Calculated properties

Formula	Space group	Functional	Remark	Intrinsic conductivity per unit relaxation time (σ/τ) at T = 300 K [×10¹⁸ per Ω m s]	Intrinsic conductivity per unit relaxation time (σ/τ) at T = 600 K [×10¹⁸ per Ω m s]	Intrinsic conductivity per unit relaxation time (σ/τ) at T = 900 K [×10¹⁸ per Ω m s]
CoSbP	P21/c	r2SCAN + spin-orbit coupling	The undoped crystal's own electrons and holes change the coefficient by 10 μV/K or more up to 10¹⁸ per cm³ at 300 K, up to 10¹⁹ at 600 K and up to 10²⁰ at 900 K, and the second set's often at heavier doping and lower temperature too. Those values hang on the gap, and on giving electrons and holes the same relaxation time. r2SCAN usually makes a gap too narrow. HSE06 gives these bands a gap of 0.28 eV	0.058	1.2	4.4